Crystal & Case & Theory & Remark & Re 4f7/2 binding energy (referenced to the Fermi level, calibrated to one measured line) [eV] & Binding energy offset of the rhenium 4f7/2 photoemission peak from the substrate's own peak [eV] & Initial-state part of BE(Re 4f7/2) − BE(substrate Re 4f7/2) [eV] & Final-state component of the Re 4f7/2 CLS (referenced to the substrate line) [eV] \\
\hline
clean Re(0001) surface & surface Re atom (bonded to 9 Re, and to N of the adsorbate; 0.1 Å above the adsorbate-free surface's top heavy atom; one of 2 alike) beside the adsorbed product of the step SiMe3(NMe2) → SiMe3* + NMe2*, coverage 0.95 per nm² & r2SCAN ΔSCF on r2SCAN+rVV10 geometries & its lab check passed, but had no case like this; the product may have lower forms & 40.40 & -0.04 & 0.02 & -0.06 \\